DFT results

[r2SCAN] ScNb2Al4 (I4/mmm): volume-normalised absorption cross-section of a small spherical particle in water over 400–700 nm = 15 μm²/μm³, volume-normalised absorption cross-section of a small spherical particle in water over 700–1350 nm = 5.5 μm²/μm³
[r2SCAN] Sc3Rh2PtGa3 (P-62m): volume-normalised absorption cross-section of a small spherical particle in water over 400–700 nm = 15 μm²/μm³, volume-normalised absorption cross-section of a small spherical particle in water over 700–1350 nm = 6.3 μm²/μm³
[r2SCAN] CaRh3GeSi (P-6m2): volume-normalised absorption cross-section of a small spherical particle in water over 400–700 nm = 23 μm²/μm³, volume-normalised absorption cross-section of a small spherical particle in water over 700–1350 nm = 3.6 μm²/μm³
[r2SCAN] W2RhIr (Pmm2): volume-normalised absorption cross-section of a small spherical particle in water over 400–700 nm = 8.0 μm²/μm³, volume-normalised absorption cross-section of a small spherical particle in water over 700–1350 nm = 5.1 μm²/μm³